Simulation summary

Q: What does WC give for a mercury substitutional on copper (Hg_Cu) (site 1 of 2) in famatinite-type AsCu₃Se₄ (substituted fraction x = 1/12) (remark: doubtful: it includes the strain energy of another functional's geometry)?
A: The ΔE_sub is 0.4 eV.

Task: estimate the DFT (PBEsol) result for a fluorine substitutional on oxygen (F_O) (site 1 of 3) in GeO₈Si₃ (Cmmm) (substituted fraction x = 1/16).
Answer: ΔE_sub 2.7 eV

Task: estimate the DFT (PBEsol) result for a bismuth substitutional on tin (Bi_Sn) in Ge₂O₆Sn (C2/c) (substituted fraction x = 1/4).
Answer: ΔE_sub 2.4 eV

Task: estimate the SCAN result for an aluminum substitutional on silicon (Al_Si) (next to 4 Si) in Si₃Sn (R3m) (substituted fraction x = 1/21) (remark: doubtful: it includes the strain energy of another functional's geometry).
Answer: ΔE_sub 0.1 eV

Q: What does DFT (r2SCAN) give for Si substituting for As (site 1 of 2) in Sn4As3 (R-3m) (1 in 12)?
A: The ΔE_sub is 0.9 eV.

Q: What does DFT (r2SCAN) give for a potassium substitutional on barium (K_Ba) in barium calcium tungstate (Ba₂CaWO₆) (I4/m) (substituted fraction x = 1/6)?
A: The ΔE_sub is 4.7 eV.

Q: What does MACE-MPA-0 (machine-learned potential) give for In substituting for Sn in ThCoSn (P-62m) (1 in 9)?
A: The ΔE_sub is 0.5 eV.

Q: What does PBE+D4 give for F substituting for O in Cu2O (Pn-3m) (1 in 8)?
A: The ΔE_sub is 1.4 eV.

Task: estimate the DFT (PBE) result for a bismuth substitutional on tellurium (Bi_Te) (site 2 of 4) in PbSeSn₄Te₄ (Fmm2) (substituted fraction x = 1/12) (remark: doubtful).
Answer: ΔE_sub 1.3 eV

Q: What does DFT (PBE) give for a magnesium substitutional on zinc (Mg_Zn) in MnS₂Zn (Cm) (substituted fraction x = 1/8)?
A: The ΔE_sub is -1.2 eV.

Q: What does DFT (PBEsol) give for a cadmium substitutional on nickel (Cd_Ni) in nickel oxide (NiO) (R-3m) (substituted fraction x = 1/14)?
A: The ΔE_sub is 0.1 eV.

Q: What does DFT (PBEsol) give for a rhenium substitutional on molybdenum (Re_Mo) (site 1 of 3) in Mo₂S₃Se (P-6m2) (substituted fraction x = 1/12) (remark: doubtful: it includes the strain energy of another functional's geometry)?
A: The ΔE_sub is 1.6 eV.